{"compound": "TlCu₂S₂", "space_group": "I4/mmm", "system": "after r2SCAN structural relaxation", "method": "PBEsol + Boltzmann transport with a constant mean free path", "remark": "the same calculation in r2SCAN missed its lab check; so anisotropic that a polycrystal's value can lie far from the mean", "apparent carrier density from the size of the mean Hall coefficient at 295 K [×10²² cm⁻³]": 1.63, "Hall mobility at 295 K per nm of mean free path [cm²/(V s)]": 1.85}
{"compound": "CH₂CH(CH₂)O* + O* -> CH₂CH(CH)O* + OH* on Ir (111)", "method": "harmonic transition-state theory on optB88-vdW//rev-vdW-DF2", "remark": "the same calculation in rev-vdW-DF2 missed its lab check on barriers", "log10 of the forward rate constant in s⁻¹ (200 °C, per site at unit coverages)": 0.1, "log10 of the forward rate constant in s⁻¹ (300 °C, per site at unit coverages)": 2.4, "log10 of the forward rate constant in s⁻¹ (400 °C, per site at unit coverages)": 4.0, "log10 of the backward rate constant in s⁻¹ (300 °C, per site at unit coverages)": 8.2}
{"compound": "gas-phase reaction Sn(OtBu)4 + H2O → Sn(OH)(OtBu)3 + tBuOH", "method": "PBE0-D3(BJ)", "magnitude of the transition state's imaginary frequency [cm-1]": 865, "O-H distance in the transition state (breaking bond) [Å]": 1.242, "Sn-O distance in the transition state (breaking bond) [Å]": 2.113, "O-H distance in the transition state (forming bond) [Å]": 1.174, "Sn-O distance in the transition state (forming bond) [Å]": 2.183}
{"compound": "H-terminated Si₀.₅Ge₀.₅(100)-(2×1) with one H per dimer atom", "system": "etch step (*Ge)2(*GeH)Si(OH) + H2O(g) + H2O(g) → (*Ge)2Si(OH)2 + *GeH2 + H2O(g) (H2O breaking the Si-Ge dimer bond, with a second H2O as the proton's relay), reacting Si: initial d(Si-O) = 1.66 Å, d(Si-Ge) = 2.39, 2.39, 2.46 Å, 2.46 Å bond broken, 1.22 nm² supercell", "method": "r²SCAN+rVV10", "remark": "one random arrangement of the alloy", "Si-O distance at the transition state (a bond that the reaction forms) [Å]": 1.78, "O-H distance at the transition state (a bond that the reaction forms) [Å]": 1.37, "Ge-H distance at the transition state (a bond that the reaction forms) [Å]": 2.40, "O-H distance at the transition state (a bond that the reaction breaks, shorter of two) [Å]": 0.99, "O-H distance at the transition state (a bond that the reaction breaks, longer of two) [Å]": 1.08, "Si-Ge distance at the transition state (a bond that the reaction breaks) [Å]": 3.57}
{"compound": "4H-SiC", "space_group": "P6₃mc", "system": "C-site Hf, substitutional site 2b, coordination number 4 with Si ligands, mean bond length at the site 1.88 Å", "method": "r2SCAN meta-GGA", "distance from the Hf atom to its nearest neighbour, C (charge +3) [Å]": 2.18, "displacement of the Hf atom from the lattice site (charge +3) [Å]": 1.54, "distance from the Hf atom to its nearest neighbour, C (charge +2) [Å]": 2.18, "displacement of the Hf atom from the lattice site (charge +2) [Å]": 1.50, "distance from the Hf atom to its nearest neighbour, C (charge +1) [Å]": 2.23, "displacement of the Hf atom from the lattice site (charge +1) [Å]": 1.45}
{"compound": "NiCl₂(101̄4) slab", "system": "reaction Ni(py)2* + 2 Cl* → Ni vacancy + NiCl2(py)2(g) (py = pyridine) at a top Ni atom (originally bonded to 5 Cl), surface unit cell of 1.44 nm²", "method": "rev-vdW-DF2//r²SCAN+rVV10", "remark": "not checked against measurements; a structure isn't fully relaxed; another spin state is close in energy; its electronic state is in doubt", "desorption energy of the etch product [eV]": 1.92}
{"compound": "Al(C₂H₅)Cl₂(a) → AlCl₂(a) + C₂H₅(a), IrAl(110), Al/Ir termination", "method": "r²SCAN+rVV10//rev-vdW-DF2", "remark": "this method puts whole depositions too far uphill", "reaction energy (each species adsorbed separately) [eV]": -0.27}
{"compound": "Cl-adsorbed Pd(110) (θ = 14.0 Cl/nm², initially adsorbate-free surface)", "system": "surface unit cell of 0.86 nm²", "method": "r²SCAN+rVV10", "remark": "a rebuilt layer, which a real surface needn't reach; its electronic state is in doubt; r2SCAN+rVV10's magnetism here may be an artefact", "mean Bader charge (added Cl bonded to 2 Pd, with at least one of those over 0.6 Å above it) [e]": -0.39, "mean Cl-Pd bond length (added Cl bonded to 2 Pd, with at least one of those over 0.6 Å above it) [Å]": 2.346}
{"compound": "MoO(NH)Cl₂* rearrangement to MoO(HCl)NCl* over Mo/N-terminated β-Mo₂N(001)", "method": "optB88-vdW//rev-vdW-DF2", "remark": "this method puts whole depositions too far uphill; a bond is so stretched that an adsorbate may be little more than its pieces", "reaction energy (each species adsorbed separately) [eV]": 2.15}
{"compound": "RbTaO₃ in its perovskite form", "system": "stress-free, space group Pm-3m, pseudocubic axes a ≤ b ≤ c", "method": "DFT-LDA", "remark": "not checked against measurements; functionals disagree on whether it's polar; the soft mode is very sensitive to the pseudopotentials", "ionic polarization from formal charges [μC/cm²]": 0.0}
{"compound": "tetragonal WSi2", "space_group": "I4/mmm", "system": "r2SCAN structure", "method": "HSE06 + Boltzmann transport with a constant mean free path", "remark": "the same calculation in r2SCAN missed its lab check", "ordinary weak-field Hall coefficient at 295 K (negative if electron-like) (field along a) [×10⁻¹⁰ m³/C]": -12.9, "ordinary weak-field Hall coefficient at 295 K (negative if electron-like) (field along c) [×10⁻¹⁰ m³/C]": 35.5, "ordinary weak-field Hall coefficient at 295 K (negative if electron-like) (averaged over directions) [×10⁻¹⁰ m³/C]": 3.22}
{"compound": "gaseous RuF3Cl⁺", "system": "doublet, cation of: chlorotrifluororuthenium", "method": "ωB97X-D3(BJ)", "remark": "a ground state's spin is unsure", "Hirshfeld charge on the Ru atom [e]": 1.07, "least positive Hirshfeld charge on one F atom [e]": -0.09, "most positive Hirshfeld charge on one F atom [e]": -0.07, "Hirshfeld charge on the Cl atom [e]": 0.17, "Hirshfeld spin population on the Ru atom": 0.62, "lowest Hirshfeld spin population on one F atom": 0.04}
{"compound": "gaseous Ti(OEt)2", "system": "name: diethoxotitanium", "method": "B2GP-PLYP-D3(BJ)//ωB97X-D3(BJ)", "remark": "the singlet is spin-contaminated, so the true gap is probably about twice this", "electronic energy of the singlet relative to the triplet [eV]": 0.38}
{"compound": "reaction Ru(EtCp)2* → Ru(EtCp)* + (EtCp)* on Ru(0001) precovered with 7.5 O per nm²", "system": "1.59 nm² surface supercell", "method": "optB88-vdW//rev-vdW-DF2", "remark": "the same calculation in rev-vdW-DF2 missed its lab check on clean surfaces' barriers; the clean surface's value is doubtful; DFT didn't follow the whole path", "energy of the transition state less that on the clean surface, both relative to the gas [eV]": -0.01}
{"compound": "extra Ru atom in hydrogenated amorphous silicon carbide (SiC:H) with 42% H", "system": "EF − E_VBM = Eg/2", "method": "PBEsol on r²SCAN geometries", "remark": "not checked against measurements; the glass is a bond-switching model", "most stable charge state [e]": 0.00}
{"compound": "a free-standing (101) film of 8 cation layers cut from polar orthorhombic (Pca21) Hf0.5Zr0.5O2", "system": "polar axis c, Hf and Zr in alternate planes, with 1 × (Cl⁻ added on the positive face and H⁺ added on the negative face) per 37 Å² cell", "method": "r²SCAN+rVV10", "remark": "not checked against measurements", "effective coordination number in cation layer 1 (counted from the polarization's positive face)": 5.1, "effective coordination number in cation layer 2 (counted from the polarization's positive face)": 6.7, "effective coordination number in cation layer 3 (counted from the polarization's positive face)": 6.8, "effective coordination number in cation layer 4 (counted from the polarization's positive face)": 6.8, "effective coordination number in cation layer 5 (counted from the polarization's positive face)": 6.8, "effective coordination number in cation layer 6 (counted from the polarization's positive face)": 6.8}